First-principles data

crystal; symmetry; theory; remark; enthalpy of formation [eV/atom]
GaHgInF6; P312, trigonal; HSE06; doubtful: it includes the strain energy of another functional's geometry; -2.11
TiNb2CoCu6; P4mm; LDA; -; 0.01